Calculated properties

Formula & Case & Functional & Remark & Result \\
\hline
Al_i in amorphous Ta₇₅Si₂₅ & largest-void insertion with ionic relaxation, mean of the per-site values & r²SCAN & this method missed its lab check; a learned potential made the glass; single hops understate the barrier to diffusion & lowest single-hop migration barrier 0.84 eV; dissolution energy at the saddle point of the lowest-barrier hop, relative to bulk Al 1.81 eV \\
an extra Cu atom in amorphous NbN & relaxed from the largest voids, mean over sites & PBEsol on r2SCAN geometries & the same calculation in r2SCAN missed its lab check; a learned potential made the glass; the glass settled further at some sites; single hops understate the barrier to diffusion & lowest single-hop migration barrier 2.34 eV; dissolution energy at the saddle point of the lowest-barrier hop, relative to bulk Cu 2.64 eV \\
an extra Ir atom in amorphous WN & relaxed from the largest voids, mean over sites & RPBE on r2SCAN geometries & the same calculation in r2SCAN missed its lab check; a learned potential made the glass; the glass settled further at some sites; other atoms move most in some hops; single hops understate the barrier to diffusion & lowest single-hop migration barrier 1.32 eV; dissolution energy at the saddle point of the lowest-barrier hop, relative to bulk Ir 2.38 eV \\
Ag_i in amorphous WN & largest-void insertion with ionic relaxation, mean of the per-site values & r²SCAN & this method missed its lab check; a learned potential made the glass; the glass settled further at some sites; a lower path may be missing; other atoms move most in some hops; single hops understate the barrier to diffusion & lowest single-hop migration barrier 1.72 eV; dissolution energy at the saddle point of the lowest-barrier hop, relative to bulk Ag 3.60 eV \\
Re_i in amorphous Ta₂N & largest-void insertion with ionic relaxation, mean of the per-site values & RPBE on r2SCAN geometries & the same calculation in r2SCAN missed its lab check; a learned potential made the glass; a lower path may be missing; single hops understate the barrier to diffusion & lowest single-hop migration barrier 1.73 eV; dissolution energy at the saddle point of the lowest-barrier hop, relative to bulk Re 2.37 eV \\
Pt_i in amorphous Ta₂N & largest-void insertion with ionic relaxation, mean of the per-site values & PBEsol on r2SCAN geometries & the same calculation in r2SCAN missed its lab check; a learned potential made the glass; other atoms move most in some hops; some hops don't start from their lowest state; single hops understate the barrier to diffusion & lowest single-hop migration barrier 2.04 eV; dissolution energy at the saddle point of the lowest-barrier hop, relative to bulk Pt 0.97 eV \\
Ir_i in amorphous Ni₆₀Nb₄₀ & largest-void insertion with ionic relaxation, mean of the per-site values & PBEsol on r2SCAN geometries & the same calculation in r2SCAN missed its lab check; a learned potential made the glass; single hops understate the barrier to diffusion & lowest single-hop migration barrier 1.56 eV \\
Rh_i in amorphous Ni₅₅W₄₅ & largest-void insertion with ionic relaxation, mean of the per-site values & PBEsol on r2SCAN geometries & the same calculation in r2SCAN missed its lab check; a learned potential made the glass; other atoms move most in some hops; some hops don't start from their lowest state; single hops understate the barrier to diffusion & lowest single-hop migration barrier 2.15 eV \\
an extra Ru atom in amorphous Ti47N33O20 & relaxed from the largest voids, mean over sites & PBEsol on r2SCAN geometries & the same calculation in r2SCAN missed its lab check; a learned potential made the glass; single hops understate the barrier to diffusion & lowest single-hop migration barrier 1.26 eV; dissolution energy at the saddle point of the lowest-barrier hop, relative to bulk Ru 2.74 eV \\
In_i in amorphous Ti₄₂C₁₇N₄₁ & largest-void insertion with ionic relaxation, mean of the per-site values & RPBE on r2SCAN geometries & the same calculation in r2SCAN missed its lab check; a learned potential made the glass; other atoms move most in some hops; single hops understate the barrier to diffusion & lowest single-hop migration barrier 0.94 eV; dissolution energy at the saddle point of the lowest-barrier hop, relative to bulk In 2.61 eV \\
Pt_i in amorphous W₂N & largest-void insertion with ionic relaxation, mean of the per-site values & PBEsol on r2SCAN geometries & the same calculation in r2SCAN missed its lab check; a learned potential made the glass; some hops end in hardly any well; single hops understate the barrier to diffusion & lowest single-hop migration barrier 2.24 eV; dissolution energy at the saddle point of the lowest-barrier hop, relative to bulk Pt 2.13 eV \\
an extra Ag atom in amorphous Ta50N32O18 & relaxed from the largest voids, mean over sites & r²SCAN & this method missed its lab check; a learned potential made the glass; other atoms move most in some hops; the glass settled further at some sites; single hops understate the barrier to diffusion & lowest single-hop migration barrier 1.04 eV; dissolution energy at the saddle point of the lowest-barrier hop, relative to bulk Ag 2.97 eV \\
an extra K atom in amorphous W2N & relaxed from the largest voids, mean over sites & PBEsol on r2SCAN geometries & the same calculation in r2SCAN missed its lab check; a learned potential made the glass; single hops understate the barrier to diffusion & lowest single-hop migration barrier 3.65 eV; dissolution energy at the saddle point of the lowest-barrier hop, relative to bulk K 5.19 eV \\
Sn_i in amorphous Ta₄N₅ & largest-void insertion with ionic relaxation, mean of the per-site values & r²SCAN & this method missed its lab check; a learned potential made the glass; other atoms move most in some hops; the glass settled further at some sites; single hops understate the barrier to diffusion & lowest single-hop migration barrier 2.06 eV; dissolution energy at the saddle point of the lowest-barrier hop, relative to bulk Sn 4.04 eV \\
an extra W atom in amorphous W4N & relaxed from the largest voids, mean over sites & r²SCAN & this method missed its lab check; a learned potential made the glass; single hops understate the barrier to diffusion & lowest single-hop migration barrier 1.42 eV; dissolution energy at the saddle point of the lowest-barrier hop, relative to bulk W 3.17 eV \\
an extra Ag atom in amorphous Ru80P20 & relaxed from the largest voids, mean over sites & PBEsol on r2SCAN geometries & the same calculation in r2SCAN missed its lab check; a learned potential made the glass; single hops understate the barrier to diffusion & lowest single-hop migration barrier 1.82 eV \\
an extra Ni atom in amorphous Ni50Zr50 & relaxed from the largest voids, mean over sites & r²SCAN & this method missed its lab check; a learned potential made the glass; some hops end in hardly any well; single hops understate the barrier to diffusion & lowest single-hop migration barrier 0.73 eV \\
an extra Na atom in amorphous TaN & relaxed from the largest voids, mean over sites & r²SCAN & this method missed its lab check; a learned potential made the glass; single hops understate the barrier to diffusion & lowest single-hop migration barrier 2.07 eV; dissolution energy at the saddle point of the lowest-barrier hop, relative to bulk Na 2.69 eV \\
B_i in amorphous Ti₄₂C₁₇N₄₁ & largest-void insertion with ionic relaxation, mean of the per-site values & r²SCAN & this method missed its lab check; a learned potential made the glass; single hops understate the barrier to diffusion & lowest single-hop migration barrier 1.23 eV; dissolution energy at the saddle point of the lowest-barrier hop, relative to bulk B 1.12 eV \\
an extra Na atom in amorphous Ta75Si25 & relaxed from the largest voids, mean over sites & PBEsol on r2SCAN geometries & the same calculation in r2SCAN missed its lab check; a learned potential made the glass; single hops understate the barrier to diffusion & lowest single-hop migration barrier 1.06 eV; dissolution energy at the saddle point of the lowest-barrier hop, relative to bulk Na 5.21 eV \\
Y_i in amorphous Ru₅₀Ta₅₀ & largest-void insertion with ionic relaxation, mean of the per-site values & r²SCAN & this method missed its lab check; a learned potential made the glass; single hops understate the barrier to diffusion & lowest single-hop migration barrier 2.01 eV \\
Rh_i in amorphous Ru₄₆W₂₈N₂₆ & largest-void insertion with ionic relaxation, mean of the per-site values & r²SCAN & this method missed its lab check; a learned potential made the glass; the glass settled further at some sites; single hops understate the barrier to diffusion & lowest single-hop migration barrier 1.23 eV; dissolution energy at the saddle point of the lowest-barrier hop, relative to bulk Rh 1.74 eV \\
Al_i in amorphous Ta₄₀W₃₅Si₂₅ & largest-void insertion with ionic relaxation, mean of the per-site values & PBEsol on r2SCAN geometries & the same calculation in r2SCAN missed its lab check; a learned potential made the glass; some hops end in hardly any well; other atoms move most in some hops; some hops don't start from their lowest state; the glass settled further at some sites; single hops understate the barrier to diffusion & lowest single-hop migration barrier 1.21 eV; dissolution energy at the saddle point of the lowest-barrier hop, relative to bulk Al 1.77 eV \\